formula & system & method & remark & segregation energy relative to a substitutional site in bulk Mo (negative = favorable segregation) [eV] \\
\hline
Ta at the bcc Mo Σ11 (332)[1-10] symmetric tilt boundary & solute replacing Mo at 0.7 Å from the GB plane, coverage of 1 atom per 0.93 nm² & r²SCAN & this method missed its lab check & 0.61 \\